Calculated properties

- Pt at the Σ7 (21-30)[0001] symmetric tilt grain boundary in hcp Ru, substituting on the most open Ru site, one solute atom per 0.61 nm²: r2SCAN (remark: this method missed its lab check) impurity segregation energy with respect to the substitutional position in bulk Ru (negative = attractive) -0.49 eV
- Cr at the Ru(0001)/O-terminated α-quartz SiO2(0001) coincidence interface, one solute atom per 0.82 nm², matched at 13:4 surface cells, rotated by 13.9°, SiO2 strained by -0.9% and -0.9%: RPBE (remark: not checked against measurements; an idealized interface, with no sites tried inside the SiO2) lowest segregation energy, referenced to a substitutional site in bulk Ru (negative values favour segregation) -1.01 eV
- Sn at the coincidence interface of Ru(0001) with Ta-terminated WC-type TaN(0001), substituting for Ru 1.2 Å from the interface plane, one solute atom per 1.01 nm², matched at 16:13 surface cells, rotated by 13.9°, TaN strained by 2.2% and 2.2%: r2SCAN (remark: not checked against measurements; an idealized interface, with no sites tried inside the TaN) impurity segregation energy with respect to the substitutional position in bulk Ru (negative = attractive) -0.21 eV